Simulation summary

formula  system  theory  remark  result
non-crystalline InGaZnO4  O atom (neighbours Zn at 1.90 Å (which has 3 O), In at 2.08 Å (5 O), In at 2.12 Å (6 O); 2.55 Å from the defect) at interstitial H (charge 0; as H on metal; nearest metals Zn at 1.7 Å, Zn at 2.0 Å, Ga at 2.7 Å, Zn at 2.9 Å and In at 3.2 Å)  r²SCAN  a learned potential made the glass; this form is never the stable one in HSE06  isotropic ¹⁷O hyperfine constant a_iso -22.6 MHz; smallest-magnitude principal value of the ¹⁷O hyperfine tensor -3.9 MHz; principal ¹⁷O hyperfine coupling constant of intermediate magnitude -4.0 MHz; largest-magnitude principal value of the ¹⁷O hyperfine tensor -59.9 MHz
Q³ α-cristobalite SiO2(101) surface (4.9 SiOH nm⁻²)  band of the O-C stretch of CH3 bonded to O (mixed with the skeletal bend at Si bonded to C and three O; 2 modes per cell) at the reacting site after the step O-H* + SiPh(OMe)3 → O-SiPh(OMe)2* + MeOH, 1.6 nm² supercell  r2SCAN+rVV10  not checked against measurements; the product may have lower forms  per-cell infrared absorption intensity for light polarized normal to the surface 84 km/mol